First-principles data

Compound & Symmetry & Case & Functional & Volume per atom [Å³/atom] \\
\hline
ScIn$_2$GaO$_6$ & R3, No. 146 & biaxial ε$_∥$ = +1.5%, (10$\bar{1}$0) plane & SevenNet-l3i5 (machine-learned potential) & 12 \\